DFT results

Crystal & Case & Method & a-axis length [angstrom] & Unit-cell edge length b [angstrom] & avg. NN distance r$_{NN}$ [angstrom] & out-of-plane distance between the outermost atoms [angstrom] \\
\hline
TlScGeCl$_{6}$ & (11-20) film, ≈10-Å-thick layer, indices in the ordered crystal's lattice basis & PBEsol & 6.798 & 11.57 & 2.486 & 9.629 \\